Os1 S1 Se1 [#198] was studied in the study of doping limits (r²SCAN, against HSE06's band edges), where its p-type doping limit above the VBM equals -0.35 eV and its depth of the n-type pinning level below the bottom of the conduction band equals -1.51 eV.
Hf5 Hg3 Re3(001) [#107] was studied in DFT-r2SCAN, where its surface formation energy equals 0.68 J/m².